compound  space group  method  n(Cd 4d) per atom summed over filled states  cadmium 4d band centre (filled states only, valence band top at zero) [eV]  n(Se 4p) per atom summed over filled states  selenium 4p band centre (filled states only, valence band top at zero) [eV]  n(F 2p) per atom summed over filled states  fluorine 2p band centre (filled states only, valence band top at zero) [eV]
Cd$_{4}$SeF$_{6}$  R$\bar{3}$m  r2SCAN  10  -7.90  5.2  -2.12  5.8  -4.71